Within r²SCAN+rVV10, a freestanding (111)-oriented cubic fluorite CeO2 (Fm-3m) film 6 cation layers thick (unterminated 1×2 slab cell, 102 Å², 1 Zr replacing Ce, dopants in the middle of the slab) (remark: not checked against measurements) is found to have a solution energy (taking up monoclinic ZrO2 and giving off fluorite CeO2) of 0.584 eV per Zr and a size of the change in the vacuum-level discontinuity caused by doping of 0.00 eV.